DFT results

ScIrZn2 (Pmmn), 193Ir Mössbauer spectrum | DFT (r2SCAN) | Ir Mössbauer isomer shift with respect to iridium metal 0.64 mm/s
Ba5IrSb2 (Pnma), 193Ir Mössbauer spectrum | r²SCAN+rVV10 | Ir Mössbauer isomer shift with respect to iridium metal 2.68 mm/s
V3Ir2Ga3 (P-62m), 193Ir Mössbauer spectrum | DFT (r2SCAN) | Ir Mössbauer isomer shift with respect to iridium metal 1.45 mm/s
Ni6RhIr (P-6m2), 193Ir Mössbauer spectrum | DFT (r2SCAN) | Ir Mössbauer isomer shift with respect to iridium metal 0.75 mm/s
FeNi14Ir (Amm2), 193Ir Mössbauer spectrum | DFT (r2SCAN) | Ir Mössbauer isomer shift with respect to iridium metal 1.22 mm/s
NbMn4Ir (F-43m), 193Ir Mössbauer spectrum | DFT (r2SCAN) | Ir Mössbauer isomer shift with respect to iridium metal 0.18 mm/s
Sr2LaIr (Amm2), 193Ir Mössbauer spectrum | r²SCAN+rVV10 | Ir Mössbauer isomer shift with respect to iridium metal 2.94 mm/s
Zr2IrPt (Amm2), 193Ir Mössbauer spectrum | DFT (r2SCAN) | Ir Mössbauer isomer shift with respect to iridium metal 1.86 mm/s
Mg2IrGe (P6_3/mmc), 193Ir Mössbauer spectrum | DFT (r2SCAN) | Ir Mössbauer isomer shift with respect to iridium metal 0.34 mm/s
La8IrGa2 (C2/m), 193Ir Mössbauer spectrum | DFT (r2SCAN) | Ir Mössbauer isomer shift with respect to iridium metal 2.61 mm/s
Ti6IrHg (Pm-3), 193Ir Mössbauer spectrum | DFT (r2SCAN) | Ir Mössbauer isomer shift with respect to iridium metal 1.81 mm/s
Co4IrS8 (C2/m), 193Ir Mössbauer spectrum | DFT (r2SCAN) | Ir Mössbauer isomer shift with respect to iridium metal -0.88 mm/s